DFT results

HSE06 gives ScAgAlSn in Pmmm (remark: without LO-TO splitting) a highest zone-center phonon frequency of 263 cm⁻¹.

MACE-MPA-0 (machine-learned potential) gives ErAsO4 in I41/a a lowest optical phonon at the zone centre (negative if imaginary) of 108.1 cm⁻¹.

PBEsol gives CaMgPH in R-3m (+1% biaxial strain in the (0001) plane) a hole mass (harmonic mean over directions) of 0.365 m_e, an energy relative to the unstrained cell of 1.357 meV/atom and a mean in-plane stress, positive in tension of 1.260 GPa.

r2SCAN gives an atomically thin sheet of Ge2Bi2Se5 (strained +1% along both in-plane axes) a mean electron effective mass of 0.13 electron masses.